Simulation summary

At the MACE-MPA-0+D3(BJ) (machine-learned potential) level, trigonal InGaAl4N6 in P3m1, #156 shows a formation energy of -1.10 eV per atom.
According to PBE+U, TlFeO2F2 in P-1 has a formation energy of -1.79 eV per atom.
According to PET-OMAD-S (machine-learned potential), trigonal Sc<sub>2</sub>AlN<sub>3</sub> in P-3m1 has a formation energy of -1.80 eV per atom.
At the PBE level, rutile-type tungsten dioxide shows a formation energy of -1.91 eV per atom. Experiment gives WO2 (P21/c) a formation enthalpy of -570 kJ/mol (298 K).